## amorphous Si₃N₄ bearing 4.3 NH₂ groups and 4.3 NH groups per square nanometer, surface N atom (bonded to 3 Si, and to Zr of the adsorbate; 1.5 Å below the adsorbate-free surface's top heavy atom) beside intact adsorbed ZrCl4, coverage 0.86 per nm²
r²SCAN+rVV10 results
remark: one small patch, and a learned potential made the glass; the surface is metastable, as it has a lower form
shortest N-Si bond distance: 1.79 Å
N-Si bond length (max): 1.85 Å
bond length between surface N and adsorbate Zr: 2.34 Å